First-principles data

Calculations on the point defect v_Sc (q = 0) (site 1 of 2) in ordered ScIn0.5Al0.5O3 (R3) (40-atom supercell, referenced to the pure elements) with LDA (remark: doubtful: it includes the strain energy of another functional's geometry) yield an E_form of 13.8 eV.
With PBEsol, we obtain for a neutral Y vacancy in Y2Mn2O7 (Fd-3m) (44-atom cell, from the pure elements) an E_form of 11.2 eV.
With LDA, we obtain for the point defect Ge_Sn (q = 0) (site 2 of 3) in Sn5Ge7 (C2) (tin-rich, 24 atoms/cell) (remark: doubtful: it includes the strain energy of another functional's geometry) an E_form of 0.0 eV.
With r2SCAN, we obtain for a neutral N interstitial in B2 NiAl (Pm-3m) (32-atom cell, Al-rich) an E_form of 1.7 eV.